Within DFT-r2SCAN, Cs1 Hg1 Sb1 Te3 [Pmn21, #31] is found to have a shear modulus of 6 GPa and a Young's modulus of 16 GPa.
As measured, Sb2 Te3 (R-3m) has a bulk modulus of 44.8 GPa (single crystal). Sb2 Te3 [P63mc, #186] was studied in r2SCAN+rVV10, where its bulk modulus equals 31 GPa.
Mn4 Ni1 O5 [R-3m, #166] was studied in r2SCAN+U, where its density equals 5.64 g/cm³ and its energy above competing phases equals 17 meV/atom.
Within DFT-r2SCAN, Al5 As1 Ca4 O14 [Cm, #8] is found to have a density of 3.21 g/cm³, an energy above competing phases of 33 meV/atom and a cohesive energy of 5.94 eV/atom.
Ag2 Na1 [Fd-3m, #227] was studied in DFT-r2SCAN, where its density equals 6.39 g/cm³, its energy above competing phases equals -43 meV/atom, its cohesive energy equals 2.35 eV/atom and its states at Fermi level equals 0.27 per eV per atom.
Within DFT-HSE06, Ge1 Ni1 O2 [P1, #1] is found to have a highest vibration at Γ, without the longitudinal shift, in HSE06 of 786 cm⁻¹, a scattering efficiency of the strongest Raman line above 50 cm⁻¹ in HSE06 of 381.6 10⁻⁹ per cm and steradian, a scattering efficiency of all the Raman lines above 50 cm⁻¹, longitudinal ones aside, in HSE06 of 1293.4 10⁻⁹ per cm and steradian, a share of the strongest Raman line in the spectrum's area, in HSE06 of 30 % and a frequency of the strongest Raman line in HSE06 of 103 cm⁻¹.
Within r2SCAN+rVV10, As4 Pd1 S2 Se6 Tl2 [P-1, #2] is found to have a density of 5.82 g/cm³, an energy above competing phases of 25 meV/atom and a cohesive energy of 3.16 eV/atom.
Within DFT-r2SCAN, Au1 Bi1 In1 Pt1 [P-6m2, #187] is found to have a density of 13.05 g/cm³, an energy above competing phases of 47 meV/atom, a cohesive energy of 3.74 eV/atom and a states at Fermi level of 0.40 per eV per atom.
Within r2SCAN+rVV10, Cs1 Sb1 Se2 Te2 [P-1, #2] is found to have a volume of 37 Å³ per atom.
Ca3 Ga4 O9 [Cmm2, #35] was studied in Boltzmann equation in r2SCAN, where its share of the lattice thermal conductivity that is tunnelling between modes at 300 K by the Boltzmann equation in r2SCAN equals 36.00 % and its mean width of the phonons, as a share of their frequency, at 300 K by the Boltzmann equation in r2SCAN equals 3.10 %.
Within r2SCAN with the gap of HSE06, with independent particles, Ga2 Mg1 O6 Sn1 [R3, #146] is found to have a highest principal long-wave refractive index of 1.90 and an energy of the single oscillator that stands for its dispersion of 10.5 eV.
Within DFT-HSE06, C3 Sc4 [I-43d, #220] is found to have a net magnetic moment of 0.0 μB per atom.
N4 O1 Ti4 [I4/mmm, #139] was studied in DFT-r2SCAN, where its volume equals 10 Å³ per atom.
Ba2 Cu1 O6 W1 [I4/mmm, #139] was studied in r2SCAN+U, where its density equals 7.61 g/cm³ and its energy above competing phases equals 4 meV/atom.
CuAu-I-type MnPt was studied in DFT-r2SCAN, where its formation energy equals -0.8 eV per atom.
Within r2SCAN+rVV10, InGa7Se11 [P1] is found to have a net magnetic moment of 0.0 μB per atom.
As3 Ga1 O12 Ti1 Tl2 [P213, #198] was studied in DFT-r2SCAN, where its density equals 5.94 g/cm³, its energy above competing phases equals 12 meV/atom and its cohesive energy equals 4.54 eV/atom.
O5 Si2 Sr1 [Pnma, #62] was studied in r2SCAN+rVV10, where its static dielectric constant equals 8.
Cd1 Ga1 Sb1 Te1 [R3m, #160] (temperature: 300, bands: hse06, doping: 20) was studied in Boltzmann transport at a constant relaxation time (r2SCAN's bands fitted to HSE06's, with spin-orbit coupling), where its peak power factor with electrons at 300 K for 10 fs equals 0.7 μW/(cm K²), its peak power factor with electrons at 300 K for 10 fs along the best axis equals 0.9 μW/(cm K²), its ratio of the best axis's peak power factor with electrons at 300 K to the worst axis's at that doping equals 2.4, its Seebeck coefficient with 10²⁰ holes per cm³ at 300 K from the bands alone equals 79 μV/K, its conductivity mass with 10²⁰ holes per cm³ at 300 K equals 0.45 mₑ and its complexity factor with 10²⁰ holes per cm³ at 300 K equals 1.5.
Cu1 Ga2 Na1 Te4 [I-42m, #121] was studied in DFT-r2SCAN, where its volume equals 30 Å³ per atom.
O3 Pb1 Ti1 [Cmc21, #36] was studied in DFT-HSE06, where its computed band gap equals 4.2 eV.
Mg1 N4 Ti3 [Pm-3m, #221] was studied in DFT-PBEsol, where its net magnetic moment equals 0.0 μB per atom.
Within DFT-r2SCAN, TiRhBi [F-43m] (temperature: 600, carriers: electrons, doping: 19) is found to have a ratio of the best axis's peak power factor with electrons at 600 K by AMSET to the worst axis's at that doping of 1.0, a peak figure of merit with electrons at 600 K for an assumed lattice of 1.28, an electrons' deformation potential of 0.8 eV, an electronic permittivity, as AMSET was given it of 19.9, a static permittivity, as AMSET was given it of 29.0 and a polar phonon's effective energy of 31 meV.
Within DFT-HSE06, C4 Si3 Ti1 [P3m1, #156] is found to have a formation energy of -0.2 eV per atom.